DFT results

Rb3SnSbH2 in R3m was studied in r²SCAN with spin-orbit coupling, where its valley splitting energy at the top of the valence band with the r2SCAN meta-GGA equals 0.000 meV.